Simulation summary

* beta-silicon nitride (P63/m), Fe substituting for Si (FeSi), charge -1, spin 5/2, about Cs symmetry, nucleus: N with 2 Si at 1.68 Å and 1 Fe at 1.90 Å, 1.9 Å from the atom with the most spin: HSE06 hybrid DFT spin-up minus spin-down p occupation in the atom's PAW sphere 0.105 electrons
* amorphous phase of InGaZnO4 (270 K/ps quench), In atom (with a share of the trapped electrons; neighbours O at 2.17, 2.25 and 2.48 Å; nearest metal Zn at 2.65 Å; 3.49 Å from the defect) at interstitial H (charge -1; as a hydroxyl; nearest metals Ga at 2.5 Å, Zn at 2.6 Å, Zn at 2.7 Å, In at 2.7 Å and Zn at 2.8 Å): LAK on r2SCAN geometries (remark: such values missed their lab check, which had only other elements; a learned potential made the glass; it may ionize in a larger cell; metals trap two of the electrons, and in HSE06 such forms are almost never as stable as charge +1; includes a lasting rearrangement of the glass; the sign means little, as η is near 1) C_Q(¹¹⁵In) 356 MHz, ηQ 0.98
* bare (100)-oriented copper surface, ordered monolayer of the thiol C11H24OS (R-SH → RS* + ½ H2, R = 11-hydroxyundecyl), 3.94 molecules per nm², 1 per cell: r2SCAN+rVV10 on rev-vdW-DF2 geometries (remark: not checked against measurements; without the metal adatoms that real thiolates bind) monolayer formation energy per molecule from the uncoated substrate and the vapor (negative values favorable) -2.72 eV
* organosilicate glass (SiCOH) with two methyl groups to three Si (modelled as Si27C18O45H54), reaction Si-O + H2O → Si-OH + H-O of one molecule with one Si-O bond, at one 1.61 Å bond picked as typical, with the attacked Si bonded to 4 O, and the leaving O to 2 Si at an angle of 145° to the bond: PBE0-D3(BJ) on r2SCAN+rVV10 geometries (remark: the same calculation in r2SCAN+rVV10 missed its lab check on reaction energies; the glass is a bond-switching model) overall reaction energy from the free gas molecule and guest-free glass to the product (negative if downhill) 0.09 eV
* (3 OH + H2O)/GaN(0001) with one adsorbate atop every surface Ga, band of the O-H stretch of hydrogen-bonded OH2 bonded to Ga (the 3rd highest in wavenumber of 5 such; one mode per cell), 1.0 nm² cell: r2SCAN+rVV10 (remark: the slab has an unscreened polarization field; rough for a hydrogen-bonded group) Morse-corrected vibrational frequency 2601 cm^-1
* MoCl5 adsorbed on amorphous SiO2 with 4.1 OH per nm², coverage 0.69 per nm², intact: RPBE-D3//r2SCAN+rVV10 (remark: the same calculation in r2SCAN+rVV10 missed its lab check; one small patch, and a learned potential made the glass; the surface is metastable, as it has a lower form) adsorbate binding energy Eb (more negative = stronger binding) -0.81 eV
* gaseous ScBr2(NH2), name: amidodibromoscandium: binary-encounter-Bethe (BEB) theory on Hartree-Fock orbitals with an ωB97M-V threshold (remark: not checked against measurements; Hartree-Fock's electronic state may differ from DFT's) electron collisional ionisation rate coefficient in a Maxwellian plasma with kT_e = 2 eV 4.1e-16 m³/s, electron collisional ionisation rate coefficient in a Maxwellian plasma with kT_e = 3 eV 3.6e-15 m³/s, electron collisional ionisation rate coefficient in a Maxwellian plasma with kT_e = 5 eV 2.3e-14 m³/s, electron collisional ionisation rate coefficient in a Maxwellian plasma with kT_e = 10 eV 1.1e-13 m³/s
* amorphous mixed oxide of indium, gallium and zinc in the atomic proportions 2:1:1, Zn atom (bonded to 4 O; 2.72 Å from the defect) at an O vacancy holding one H (charge -1; as H on metal; the missing O was bonded to 2 In and 1 Ga; nearest metals In at 1.9 Å, Ga at 2.1 Å, In at 2.3 Å, Zn at 2.7 Å and Zn at 3.2 Å): r2SCAN meta-GGA (remark: such values missed their lab check; a learned potential made the glass; it may ionize in a larger cell; metals trap two of the electrons, and in HSE06 such forms are almost never as stable as charge +1) electric quadrupole interaction constant C_Q(⁶⁷Zn) -23.0 MHz, ηQ 0.64